Computed values

| Crystal | Symmetry | Method | Result |
|---|---|---|---|
| iron ruthenium sulfide (FeRuS₂) | P4̄m2 | r2SCAN+rVV10 | avg. Bader charge (Fe) 0.81 e; avg. Bader charge (Ru) 0.38 e; avg. Bader charge (S) -0.60 e |
| La2O2(O2) | Immm | r²SCAN | conduction-band effective mass 1.80 m_0 |
| chromium titanium oxide (Cr₂TiO₈) | C2/c | r2SCAN+rVV10 | per-atom electron population of the occupied Cr(3d) states 3.8; centre of gravity of the occupied Cr 3d states with respect to the top of the valence band -3.52 eV; per-atom electron population of the occupied Ti(3d) states 2.0; centre of gravity of the occupied Ti 3d states with respect to the top of the valence band -2.85 eV; per-atom electron population of the occupied O(2p) states 4.6; centre of gravity of the occupied O 2p states with respect to the top of the valence band -2.03 eV |
| HfV(PO₄)₃ | R3c | r²SCAN | V NQCC (absolute value) 0.197 MHz; highest-frequency V NQR line 0.042 MHz; P-site V_zz 2.36 ×10²¹ V/m²; asymmetry parameter η of the P EFG tensor 0.85 |
| C₇H₁₁N₃O₅ | P2₁ | r2SCAN+rVV10 | per-atom electron population of the occupied N(2p) states 3.6; centre of gravity of the occupied N 2p states with respect to the top of the valence band -5.91 eV |
| C₇H₈Cl₂O₄ | C2 | r2SCAN+rVV10 | volumetric mass density 1.64 g cm⁻³ |
| CaCoP₄O₁₂ | C2/c | r2SCAN+U | formation energy per atom -2.53 eV atom⁻¹ |
| Sr₂Au₃ZnSn₄ intermetallic | P4̄m2 | r²SCAN | Drude plasma energy ħΩ_p 4.86 eV; RMS Fermi velocity 8.53 ×10⁵ m/s; ρλ 18.4 ×10⁻¹⁶ Ω m²; plasma frequency along the direction where it is lowest 3.80 eV; largest principal plasma frequency 5.31 eV; ρλ along the most favorable axis 15.3 ×10⁻¹⁶ Ω m² |
| SrAg2PdCl6 | P1 | r2SCAN+rVV10 | electron DOS effective mass 5.1 m_0; effective DOS N_c (T = 300 K) 2.9e+20 per cm³; ΔE to next CB 2.05 eV; effective mass of holes 3.6 m_0; m_dh* 6.8 m_0; VB effective density of states at 300 K 4.5e+20 per cm³ |
| ZrTi₂NiPd₃As₄ | Pm | r²SCAN | Ni NQCC (absolute value) 3.21 MHz; highest-frequency Ni NQR line 1.77 MHz |
| sodium manganese molybdenum fluoride (NaMn₂MoF₈) | Cmmm | r2SCAN+U | conduction-band effective mass 0.57 m_0 |
| MgZn2-type SmRe₂ | - | r²SCAN | CIE L* 82; colour parameter a* -1; CIE b* 4; C*_ab 4 |